First-principles data

Crystal & Case & Method & Remark & Result \\
\hline
free-standing fluorite (Fm-3m) CeO2(100) slab with 6 cation layers & HF adsorbed on both faces, 3 per 29 Å² on each & r2SCAN+rVV10 & not checked against measurements; some molecules are loosely bound and turn easily; sensitive to the arrangement of H; the k-mesh can miss a band edge & electron affinity (from the bulk band edge, mean of both faces) 5.50 eV \\
free-standing (101) slab of polar orthorhombic (Pca21) Hf0.5Zr0.5O2 with 8 cation layers & polar c axis, layer-by-layer Hf/Zr ordering, 2 adsorbed H2O per face per 37 Å² surface unit cell & one-shot HSE06 on r2SCAN+rVV10 orbitals and geometries & not checked against measurements; it may have no barrier to the lower form; sensitive to the arrangement of H; only metastable; the k-mesh can miss a band edge & electron affinity (from the bulk band edge, polarization's positive face) -0.05 eV; electron affinity (from the bulk band edge, polarization's negative face) 1.95 eV \\